First-principles data

compound	space group	theory	E_f [eV atom⁻¹]
ZrRu₂SrO₆	#225	GGA-PBEsol	-1.54